Calculated properties

crystal, symmetry, functional, formation energy [eV per atom]
cubic BAs, -, hybrid DFT (HSE06), -0.1
Rb2InAlSn4, P21, DFT (r2SCAN), -0.2